Computed values

compound	symmetry	system	functional	ionization energy [eV]
monoclinic Sb3AsS6	P21/m	2D slab, number of layers: 2	DFT-LDA	5.3